Compound  Space group  System  Method  Computed E_g^dir [eV]
ordered Ge₀.₅Si₀.₅O₂  No. 46  under an applied pressure of 6 GPa  HSE06@PBE  6.045